{"formula": "an extra Mo atom in phosphosilicate glass with one P to eight Si", "case": "charge +1, Fermi level at mid-gap, mean over cells' lowest sites", "xc": "DD-PBE0 on r2SCAN geometries", "remark": "not checked against measurements; the glass is a bond-switching model; this method may prefer other sites", "insertion energy relative to an isolated Mo atom [eV]": -1.90}
{"formula": "Al_i in amorphous ZrO2", "case": "defect charge +3, E_F at mid-gap, mean over cells (lowest-energy site in each)", "xc": "PBEsol on r2SCAN geometries", "remark": "not checked against measurements; a learned potential made the glass", "E_sol (ref. bulk Al) [eV]": -4.08, "insertion energy relative to an isolated Al atom [eV]": -7.89}